Computed values

When Nb2CSe2 (R-3m) (+2% biaxial strain in the (0001) plane, other dimensions held) is calculated with r2SCAN+D3(BJ), the elastic strain energy is 12.74 meV atom⁻¹ and the avg. in-plane stress (+ = tension) is 5.785 GPa.

We ran DFT-r2SCAN on Pt5Ni3 (P4/mmm) (spins alternating (110) planes) (remark: doubtful: it includes the strain energy of another functional's geometry) and found that its ΔE relative to the ferromagnetic (FM) start is 75.59 meV per Ni atom.

When RbInAsH (P63mc) is calculated with DFT-r2SCAN, the CBM effective mass is 0.09 m0.

We ran DFT-HSE06 on V5W3Pd4 (Imm2) (remark: doubtful: the average over energy may be far from the value at the Fermi level itself, and can even change the other way) and found that its density of electronic states g(E) within roughly 0.4 eV on either side of the Fermi level is 0.517 states/eV per atom.

When Ca3RhCu (P21/m) (-0.8% equibiaxial strain in (100)) is calculated with MACE-MPA-0 (machine-learned potential), the cell volume per atom is 25.2 Å³/atom.

When Cd3GeTe4 (Pm-3m) is calculated with DFT-PBEsol (remark: without LO-TO splitting), the ω_max(Γ) is 130 cm⁻¹.

We ran TASK on Ag2HfSO6 (Fm-3m) (remark: doubtful) and found that its CBM effective mass is 0.35 m0.

When Ba2LaTaO6 (C2/m) ([100] axis strained by +1%, remaining dimensions unchanged) is calculated with MS-B86bl, the calculated smallest valence-to-conduction band gap at the same k-point is 3.933 eV.